Task: estimate the DFT (PBEsol) result for ScIrH3 (space group Cmcm, no. 63).
Answer: volumetric mass density 9.26 g/cc and density of states at the Fermi energy 0.12 per eV per atom